DFT results

r²SCAN gives Ga4AlP4As (space group Cm) a computed largest E_g near the Fermi energy of 1.624 eV and a computed energy gap between occupied and unoccupied states of 1.624 eV.